| compound | space group | theory | phonon thermal conductivity κ_ph in the direction where it is highest, from the Boltzmann equation with r2SCAN at room temperature [W/m-K] |
|---|---|---|---|
| ErSc(BO3)2 | R-3 | r²SCAN | 8.56 |